{"formula": "As vacancy plus F close to the interface between Al2O3 and the cation-terminated (001) face of In0.5Ga0.5As", "case": "7.9 Å into the In0.5Ga0.5As from interface 1, the upper cation-terminated (001) face of In0.5Ga0.5As against Al2O3", "xc": "HISS", "remark": "one site in one model; the same calculation in HSE06 missed its lab check", "+2/0 CTL relative to the In0.5Ga0.5As VBM [eV]": 0.50}
{"formula": "In on P's site near the interface of pseudomorphic In0.5Ga0.5As on InP(001)", "case": "2.1 Å into the InP from interface 1, at a site bonded to 4 In", "xc": "HISS", "remark": "one site in one model; the same calculation in HSE06 missed its lab check", "+1/0 CTL relative to the In0.5Ga0.5As VBM [eV]": 0.24, "0/-1 CTL relative to the In0.5Ga0.5As VBM [eV]": 0.59}
{"formula": "As vacancy near the interface of In0.5Al0.5As strained in-plane to the In0.5Ga0.5As(001) lattice", "case": "8.1 Å into the In0.5Al0.5As from interface 2, at a site bonded to 2 Al + 2 In", "xc": "TASK", "remark": "one site in one model; a metastable level in HSE06; the same calculation in HSE06 missed its lab check", "+1/0 CTL relative to the In0.5Ga0.5As VBM [eV]": 0.79, "0/-1 CTL relative to the In0.5Ga0.5As VBM [eV]": 0.54}